Within r2SCAN+rVV10, a freestanding Ga2O3 membrane with (100) faces and 6 cation layers, taken from the β polymorph (C2/m) (hkl referred to a 12.2×3.0×5.8 Å cell, p(2×1) surface cell, clean surfaces, 2 Zn substituting Ga and 1 O vacancy per 35 Å², dopants in the topmost cation layer) (remark: this method missed its lab check) is found to have a segregation energy from the film's middle (negative if favorable) of -0.477 eV per Zn.